Simulation summary

hexagonal Pt2B [P63/mmc, hexagonal] by MS2 -> average volume per atom 12.5 Å³ per atom
Th7Rh3 [P63mc] by HSE06, corrected for spin-orbit coupling -> formation enthalpy -0.72 eV atom⁻¹; vs lab value: formation enthalpy = -757.3 kJ/mol (hexagonal, 298 K)